First-principles data

HfNiAuAl [P-3m1], Zr dopant on a Hf site, substitution level 1/8 by r²SCAN -> substitution energy -0.11 eV